Within r²SCAN, the (311) surface of DyCu4Hg [F-43m] is found to have an E_surf of 1.52 J/m2.